Computed values

Compound  Case  Functional  Remark  Surface reaction energy ΔE, each adsorbate in its own cell [eV]
decomposition HCOOH* → HCO* + OH* at 1.7 (EtCp) nm⁻² precoverage on Rh(211)  lateral cell area: 1.78 nm²  r²SCAN+rVV10//rev-vdW-DF2  not checked against measurements; the slab's lower magnetic state isn't used  -0.67